Simulation summary

Within SevenNet-0+D3(BJ) (machine-learned potential), monoclinic C10Br8N2 (P21/c) is found to have a shear modulus (Hill average) of 4.36 GPa, a Young's modulus (Hill average) of 11.80 GPa and a Poisson's ratio (Hill average) of 0.352. Within MACE-MPA-0 (machine-learned potential), hexagonal Mn-Ga-Al compound MnGa2Al6 (P-62m) is found to have a shear modulus (Hill average) of 23.23 GPa, a Young's modulus (Hill average) of 63.42 GPa, an elastic constant C11 of 120.5 GPa, an elastic constant C12 of 73.32 GPa, an elastic constant C13 of 62.24 GPa and an elastic constant C33 of 86.05 GPa. monoclinic NaLiInGaS4 (C2) was studied in MACE-MPA-0 (machine-learned potential), where its shear modulus (Hill average) equals 12.83 GPa, its Young's modulus (Hill average) equals 34.26 GPa, its highest zone-centre vibration of the computed cell equals 385.9 cm⁻¹, its energy relative to the I-4 order equals 36.30 meV/atom, its Poisson's ratio (Hill average) equals 0.335 and its longitudinal speed of sound in a polycrystal equals 4.193 km/s. monoclinic magnesium zirconium tin nitride (Mg2ZrSnN4) (P2/m) was studied in SevenNet-0 (machine-learned potential), where its shear modulus (Hill average) equals 70.02 GPa, its Young's modulus (Hill average) equals 184.8 GPa, its Poisson's ratio (Hill average) equals 0.320, its longitudinal speed of sound in a polycrystal equals 6.879 km/s, its transverse speed of sound in a polycrystal equals 3.541 km/s and its elastic Debye temperature equals 520.1 K. Al6As5Sb (P3m1) was studied in MACE-MPA-0+D3(BJ) (machine-learned potential), where its shear modulus (Hill average) equals 32.96 GPa, its Young's modulus (Hill average) equals 87.46 GPa, its elastic constant C11 equals 135.6 GPa, its elastic constant C12 equals 61.33 GPa, its elastic constant C13 equals 54.53 GPa and its elastic constant C33 equals 145.7 GPa. monoclinic vanadium molybdenum oxide (V2MoO8) (C2) was studied in MACE-MPA-0 (machine-learned potential), where its shear modulus (Hill average) equals 28.06 GPa, its Young's modulus (Hill average) equals 72.17 GPa, its highest zone-centre vibration of the computed cell equals 1048 cm⁻¹, its Poisson's ratio (Hill average) equals 0.286, its longitudinal speed of sound in a polycrystal equals 5.197 km/s and its transverse speed of sound in a polycrystal equals 2.846 km/s. Within MACE-MPA-0 (machine-learned potential), rhombohedral lithium indium bismuth chloride (Li2InBiCl6) (R-3) is found to have a shear modulus (Hill average) of 6.81 GPa, a Young's modulus (Hill average) of 17.73 GPa, a Poisson's ratio (Hill average) of 0.301, a longitudinal speed of sound in a polycrystal of 2.800 km/s, a transverse speed of sound in a polycrystal of 1.493 km/s and an elastic Debye temperature of 160.0 K. triclinic BaAg2TiTeS2Se (P1) was studied in SevenNet-l3i5 (machine-learned potential), where its shear modulus (Hill average) equals 6.93 GPa, its Young's modulus (Hill average) equals 18.62 GPa, its Poisson's ratio (Hill average) equals 0.343, its longitudinal speed of sound in a polycrystal equals 2.458 km/s, its transverse speed of sound in a polycrystal equals 1.201 km/s and its elastic Debye temperature equals 130.7 K. Within PET-OMat-S (machine-learned potential), tetragonal Fe-Ru-Al compound Fe2RuAl3 (P4/mmm) is found to have a shear modulus (Hill average) of 81.30 GPa, a Young's modulus (Hill average) of 207.4 GPa, an elastic constant C11 of 199.6 GPa, an elastic constant C12 of 98.76 GPa, an elastic constant C13 of 141.3 GPa and an elastic constant C33 of 270.8 GPa. Within MACE-MPA-0 (machine-learned potential), tetragonal Sm-Pt-Zn compound SmPt2Zn2 (P4/mmm) is found to have a shear modulus (Hill average) of 32.25 GPa, a Young's modulus (Hill average) of 87.68 GPa, an elastic constant C11 of 142.2 GPa, an elastic constant C12 of 55.87 GPa, an elastic constant C13 of 99.12 GPa and an elastic constant C33 of 185.8 GPa. trigonal Co-Ag-Al compound Co2AgAl3 (P3m1) was studied in EAM (force field), where its shear modulus (Hill average) equals 38.61 GPa, its Young's modulus (Hill average) equals 102.3 GPa, its elastic constant C11 equals 176.1 GPa, its elastic constant C12 equals 84.41 GPa, its elastic constant C13 equals 65.48 GPa and its elastic constant C33 equals 118.3 GPa. CaZnBiSb (I4/mmm) (on the lattice of SrZnBiSb) was studied in DFT-r2SCAN, where its shear modulus (Hill average) equals 14.78 GPa, its Young's modulus (Hill average) equals 38.12 GPa, its elastic constant C11 equals 70.21 GPa, its elastic constant C12 equals 33.12 GPa, its elastic constant C13 equals 10.09 GPa and its elastic constant C33 equals 42.00 GPa. tetragonal cadmium titanium oxide (Cd2TiO4) (P4322) was studied in MACE-MPA-0 (machine-learned potential), where its shear modulus (Hill average) equals 41.52 GPa, its Young's modulus (Hill average) equals 112.8 GPa, its elastic constant C11 equals 208.9 GPa, its elastic constant C12 equals 92.74 GPa, its elastic constant C13 equals 115.0 GPa and its elastic constant C33 equals 147.4 GPa. Within PET-OMat-S (machine-learned potential), Mg2Cu3Si-type Mn2Co3Ge is found to have a shear modulus (Hill average) of 44.01 GPa, a Young's modulus (Hill average) of 119.0 GPa, an elastic constant C11 of 198.4 GPa, an elastic constant C12 of 121.8 GPa, an elastic constant C13 of 82.99 GPa and an elastic constant C33 of 240.0 GPa. Within PET-MAD-S 1.6 (machine-learned potential), orthorhombic Ag-Au compound Ag9Au (Pmmm) is found to have a shear modulus (Hill average) of 29.39 GPa, a Young's modulus (Hill average) of 79.33 GPa, a Poisson's ratio (Hill average) of 0.349, a longitudinal speed of sound in a polycrystal of 3.385 km/s, a transverse speed of sound in a polycrystal of 1.628 km/s and an elastic Debye temperature of 209.9 K. Within DFT-r2SCAN, tetragonal Cd2GeO4 (I-42d) is found to have a shear modulus (Hill average) of 16.88 GPa, a Young's modulus (Hill average) of 47.44 GPa, an elastic constant C11 of 101.3 GPa, an elastic constant C12 of 82.37 GPa and an elastic constant C13 of 69.13 GPa.